First-principles data

compound & space group & functional & volume-specific absorption cross-section σ$_{abs}$/V of a small sphere in H₂O (400–700 nm) [μm²/μm³] & volume-specific absorption cross-section σ$_{abs}$/V of a small sphere in H₂O (700–1350 nm) [μm²/μm³] \\
\hline
AgPdCa$_6$ & I4/mmm & r²SCAN & 62 & 5.2 \\